Simulation summary

Q: What does r²SCAN give for the vacancy-F pair (V_{O}–F_{O}) in baddeleyite-type hafnium oxide (O sites with 3 Hf ligands, mean bond length 2.08 Å, and 3 Hf ligands, mean bond length 2.08 Å, net spin moment 1 μB when the charge is +2 and 0 μB when it is +1, metastable geometry at charge +1) (remark: the pair isn't bound at some charges; such barriers missed their lab check, and real ones can be far lower)?
A: The classical e⁻ capture barrier (CCD curve crossing, q_initial = +2) is 0.07 eV and the Marcus electron-capture barrier, q = +2 is 0.04 eV.